DFT results

According to DFT (r2SCAN), BaTmF<sub>5</sub> [C2/c] (remark: 4f levels left out) has a computed least direct gap of 8.29 eV.